Computed values

## Hg₂Te₃Zn [No. 9]
r2SCAN results
density: 7.14 g/cm³
energy above competing phases: 6 meV/atom
cohesive energy: 1.85 eV/atom

## TeTi₇ [No. 225]
PBEsol results
density: 5.71 g/cm³
energy above competing phases: 59 meV/atom
states at Fermi level: 1.30 per eV per atom